First-principles data

With TASK on r²SCAN geometries, we obtain for InGaZnO<sub>4</sub>:Zr (R3m) at a doping concentration of 4.9×10²⁰ cm⁻³ (4% of Ga replaced) (non-SOC calculation, crystal with distinct Ga and Zn layers, ordered array of charge-neutral dopants, undoped lattice constants from r2SCAN) (remark: the same calculation in HSE06 missed its lab check) a conductivity effective mass along c (pristine host, rigid-band model, same electron density) of 0.376 m0 and a Drude effective mass transverse to the c axis of the dopant-free host with the same number of electrons in rigid bands of 0.366 m0.
Calculations on As-doped 2H-WS<sub>2</sub> (P63/mmc, 6.25% of S sites substituted, 2.3×10²¹ cm⁻³) (layered bulk crystal, periodic neutral dopants, pristine r2SCAN+rVV10 cell, no SOC) with LAK on r²SCAN+rVV10 geometries (remark: the same calculation in HSE06 missed its lab check) yield a m*<sub>opt</sub> along c (rigid-band model of the undoped host at the same hole density) of 1.09 m0 and a m*<sub>opt</sub> ⊥ c (rigid-band model of the undoped host at the same hole density) of 0.764 m0.
Calculations on InGaZnO4 (R3m) with Ce on 25% of the Ga sites (3.1×10²¹ cm⁻³) (crystal with Ga and Zn in separate layers, periodic array of neutral dopants, at the undoped r2SCAN lattice, no spin-orbit coupling) with TASK on r²SCAN geometries (remark: the same calculation in HSE06 missed its lab check; dopant states pin the Fermi level, so the carrier count is an estimate) yield a conductivity effective mass along c (pristine host, rigid-band model, same electron density) of 0.367 m0 and a Drude effective mass transverse to the c axis of the dopant-free host with the same number of electrons in rigid bands of 0.358 m0.
With LAK on r²SCAN geometries, we obtain for SnO2 (P42/mnm) with W on 3.12% of the Sn sites (8.6×10²⁰ cm⁻³) (periodic array of neutral dopants, at the undoped r2SCAN lattice, no spin-orbit coupling) (remark: the same calculation in HSE06 missed its lab check) a conductivity effective mass along c (pristine host, rigid-band model, same electron density) of 0.335 m0 and a Drude effective mass transverse to the c axis of the dopant-free host with the same number of electrons in rigid bands of 0.409 m0.
With r²SCAN, we obtain for ZnO (P63mc) with Ga on 1.39% of the Zn sites (5.9×10²⁰ cm⁻³) (periodic array of neutral dopants, at the undoped r2SCAN lattice, no spin-orbit coupling) (remark: the same calculation in HSE06 missed its lab check) a conductivity effective mass along c (pristine host, rigid-band model, same electron density) of 0.385 m0 and a Drude effective mass transverse to the c axis of the dopant-free host with the same number of electrons in rigid bands of 0.401 m0.
With LAK on r²SCAN+rVV10 geometries, we obtain for As-doped 2H-MoSe<sub>2</sub> (P63/mmc, 6.25% of Se sites substituted, 2.0×10²¹ cm⁻³) (layered bulk crystal, periodic neutral dopants, pristine r2SCAN+rVV10 cell, no SOC) (remark: the same calculation in HSE06 missed its lab check) a m*<sub>opt</sub> along c (rigid-band model of the undoped host at the same hole density) of 1.57 m0 and a m*<sub>opt</sub> ⊥ c (rigid-band model of the undoped host at the same hole density) of 0.903 m0.
Calculations on ZnO (space group P63mc) with 2.08% Al occupancy of the Zn sites (8.8×10²⁰ Al atoms per cm³) (periodically repeated neutral dopants, lattice constants fixed at the undoped r2SCAN values, no SOC) with TASK on r²SCAN geometries (remark: the same calculation in HSE06 missed its lab check) yield a conductivity effective mass along c (pristine host, rigid-band model, same electron density) of 0.420 m0 and a Drude effective mass transverse to the c axis of the dopant-free host with the same number of electrons in rigid bands of 0.439 m0.
Calculations on GaN (hexagonal, P63mc) with 2.78% Si occupancy on the Ga site (1.2×10²¹ cm⁻³) (periodically repeated neutral dopants, lattice constants fixed at the undoped r2SCAN values, no SOC) with HSE06 on r²SCAN geometries (remark: this method missed its lab check) yield a conductivity effective mass along c (pristine host, rigid-band model, same electron density) of 0.413 m0 and a Drude effective mass transverse to the c axis of the dopant-free host with the same number of electrons in rigid bands of 0.465 m0.
Calculations on Nb-doped 2H-MoSe<sub>2</sub> (P63/mmc, 12.5% of Mo sites substituted, 2.0×10²¹ cm⁻³) (layered bulk crystal, periodic neutral dopants, pristine r2SCAN+rVV10 cell, no SOC) with LAK on r²SCAN+rVV10 geometries (remark: the same calculation in HSE06 missed its lab check) yield a m*<sub>opt</sub> along c (rigid-band model of the undoped host at the same hole density) of 1.57 m0 and a m*<sub>opt</sub> ⊥ c (rigid-band model of the undoped host at the same hole density) of 0.903 m0.
Calculations on InGaZnO<sub>4</sub> in the R3m structure with 2.78% F occupancy of the O positions (dopant density 1.4×10²¹ cm⁻³) (crystal with Ga and Zn in separate layers, periodic array of neutral dopants, site beside 1 Ga and 3 Zn, at the undoped r2SCAN lattice, site symmetry m, no spin-orbit coupling) with HSE06 on r²SCAN geometries (remark: this method missed its lab check; another form is close in energy, and other methods may prefer it) yield a conductivity effective mass along c (pristine host, rigid-band model, same electron density) of 0.534 m0 and a Drude effective mass transverse to the c axis of the dopant-free host with the same number of electrons in rigid bands of 0.424 m0.
Calculations on InGaZnO<sub>4</sub> in the R3m structure with 25% Hf occupancy of the Zn positions (dopant density 3.1×10²¹ cm⁻³) (non-SOC calculation, crystal with distinct Ga and Zn layers, ordered array of charge-neutral dopants, undoped lattice constants from r2SCAN) with TASK on r²SCAN geometries (remark: the same calculation in HSE06 missed its lab check) yield a conductivity effective mass along c (pristine host, rigid-band model, same electron density) of 1.10 m0 and a Drude effective mass transverse to the c axis of the dopant-free host with the same number of electrons in rigid bands of 0.684 m0.
With HSE06 on r²SCAN geometries, we obtain for ZnO (P63mc) with Hf on 6.25% of the Zn sites (2.6×10²¹ cm⁻³) (periodic array of neutral dopants, at the undoped r2SCAN lattice, no spin-orbit coupling) (remark: this method missed its lab check) a conductivity effective mass along c (pristine host, rigid-band model, same electron density) of 0.639 m0 and a Drude effective mass transverse to the c axis of the dopant-free host with the same number of electrons in rigid bands of 0.683 m0.